Calculated properties

formula  symmetry  case  theory  remark  result
triclinic Ge4SeS3  P-1  F_Se center, atomically ordered alloy  r2SCAN+rVV10 with HSE06 band edges  this method missed its lab check on levels  zero phonon line (electron capture at charge 0) 0.98 eV; relaxation energy (electron capture at charge 0) 0.68 eV; classical barrier to nonradiative capture (electron capture at charge 0) 0.03 eV
gamma-InSe  R3m  Ni_i center  DD-RSH-CAM  a lower state may be missing; this method missed its lab check on levels  zero phonon line (hole capture at charge +1) 1.16 eV; relaxation energy (hole capture at charge +1) 1.72 eV
Al7BN8  Cm  interstitial Ni, an ordered alloy  r2SCAN with HSE06 band edges  a lower state may be missing  zero phonon line (electron capture at charge +1) 2.88 eV; relaxation energy (electron capture at charge +1) 0.89 eV; mean phonon energy (electron capture at charge +1) 81 meV; lower bound on the Huang Rhys factor (electron capture at charge +1) 11.1; classical barrier to nonradiative capture (electron capture at charge +1) 1.10 eV; emission width at 300 K (electron capture at charge +1) 0.66 eV
hafnon (HfSiO4)  -  Mn_Si center  HSE06  this method missed its lab check on levels  zero phonon line (electron capture at charge 0) 4.20 eV; relaxation energy (electron capture at charge 0) 1.52 eV; mean phonon energy (electron capture at charge 0) 93 meV; lower bound on the Huang Rhys factor (electron capture at charge 0) 16.4; classical barrier to nonradiative capture (electron capture at charge 0) 1.17 eV; emission peak if radiative (electron capture at charge 0) 2.67 eV
luzonite AlGa3As4  -  Pd_Al center, atomically ordered alloy  r2SCAN with HSE06 band edges  -  zero phonon line (electron capture at charge 0) 0.93 eV
Si2CN4  Aea2  interstitial W  DD-RSH-CAM  a lower state may be missing; this method missed its lab check on levels  zero phonon line (electron capture at charge +1) 4.36 eV; relaxation energy (electron capture at charge +1) 1.19 eV; mean phonon energy (electron capture at charge +1) 72 meV; lower bound on the Huang Rhys factor (electron capture at charge +1) 16.6; classical barrier to nonradiative capture (electron capture at charge +1) 2.10 eV; emission peak if radiative (electron capture at charge +1) 3.17 eV
Ga7AlAs8  F-43m  Cr on Al's site, an ordered alloy  HSE06  this method missed its lab check on levels  zero phonon line (electron capture at charge 0) 0.83 eV; relaxation energy (electron capture at charge 0) 0.13 eV; mean phonon energy (electron capture at charge 0) 25 meV; lower bound on the Huang Rhys factor (electron capture at charge 0) 5.1; classical barrier to nonradiative capture (electron capture at charge 0) 0.96 eV; emission peak if radiative (electron capture at charge 0) 0.70 eV
cubic Al8SbAs7  F-43m  O_As center, ordered alloy, 24g site, CN = 4 (Al), mean bond 2.47 Å  r2SCAN with HSE06 band edges  this method missed its lab check on levels  zero phonon line (hole capture at charge -1) 0.92 eV
wurtzite CdS  -  Pt_Cd center  HSE06  -  zero phonon line (electron capture at charge +1) 1.43 eV; relaxation energy (electron capture at charge +1) 0.36 eV; mean phonon energy (electron capture at charge +1) 28 meV; lower bound on the Huang Rhys factor (electron capture at charge +1) 13.0; classical barrier to nonradiative capture (electron capture at charge +1) 0.79 eV; emission peak if radiative (electron capture at charge +1) 1.07 eV
cubic Al3InAs4  P-43m  Ge_In center, atomically ordered alloy  DD-RSH-CAM  not converged with the cell's size; a lower state may be missing; a charge may not be stable; this method missed its lab check on levels  zero phonon line (hole capture at charge 0) 1.92 eV; relaxation energy (hole capture at charge 0) 0.18 eV; mean phonon energy (hole capture at charge 0) 32 meV; lower bound on the Huang Rhys factor (hole capture at charge 0) 5.7; classical barrier to nonradiative capture (hole capture at charge 0) 4.08 eV; emission peak if radiative (hole capture at charge 0) 1.74 eV
triclinic Ge4Se3S  P-1  Ru_Ge center, ordered alloy, 2i site coordinated by 1 S and 2 Se, mean distance 2.53 Å  HSE06  a charge may not be stable  zero phonon line (hole capture at charge -1) 1.11 eV; relaxation energy (hole capture at charge -1) 0.40 eV; mean phonon energy (hole capture at charge -1) 17 meV; lower bound on the Huang Rhys factor (hole capture at charge -1) 24.3; classical barrier to nonradiative capture (hole capture at charge -1) 0.30 eV; emission peak if radiative (hole capture at charge -1) 0.70 eV
galena (PbS)  Fm-3m  interstitial C  HSE06  a lower state may be missing; a charge may not be stable; this method missed its lab check on levels  zero phonon line (electron capture at charge +4) 0.52 eV; relaxation energy (electron capture at charge +4) 0.46 eV; mean phonon energy (electron capture at charge +4) 32 meV; lower bound on the Huang Rhys factor (electron capture at charge +4) 14.2; classical barrier to nonradiative capture (electron capture at charge +4) 0.00 eV
alpha-SnO  P4/nmm  Hf on Sn's site  DD-RSH-CAM  an unsure finite-size correction; a charge may not be stable; this method missed its lab check on levels  zero phonon line (electron capture at charge +2) 0.33 eV; relaxation energy (electron capture at charge +2) 0.26 eV; mean phonon energy (electron capture at charge +2) 49 meV; lower bound on the Huang Rhys factor (electron capture at charge +2) 5.2; classical barrier to nonradiative capture (electron capture at charge +2) 0.01 eV
Al2MgO4 spinel  -  Ta_Al center  r2SCAN with HSE06 band edges  -  zero phonon line (hole capture at charge +1) 4.18 eV; relaxation energy (hole capture at charge +1) 1.28 eV; mean phonon energy (hole capture at charge +1) 81 meV; lower bound on the Huang Rhys factor (hole capture at charge +1) 15.9; classical barrier to nonradiative capture (hole capture at charge +1) 1.64 eV; emission width at 300 K (hole capture at charge +1) 0.79 eV
zinc blende CdTe  -  Sn_Cd center  HSE06  -  zero phonon line (electron capture at charge +2) 0.92 eV; relaxation energy (electron capture at charge +2) 0.35 eV; mean phonon energy (electron capture at charge +2) 16 meV; lower bound on the Huang Rhys factor (electron capture at charge +2) 21.8; classical barrier to nonradiative capture (electron capture at charge +2) 0.23 eV; emission peak if radiative (electron capture at charge +2) 0.56 eV
CuAu-ordered AlGaAs2  -  W_i center, atomically ordered alloy  DD-RSH-CAM  a lower state may be missing; this method missed its lab check on levels  zero phonon line (hole capture at charge 0) 1.01 eV; relaxation energy (hole capture at charge 0) 0.14 eV; mean phonon energy (hole capture at charge 0) 33 meV; lower bound on the Huang Rhys factor (hole capture at charge 0) 4.3; classical barrier to nonradiative capture (hole capture at charge 0) 1.33 eV; emission peak if radiative (hole capture at charge 0) 0.87 eV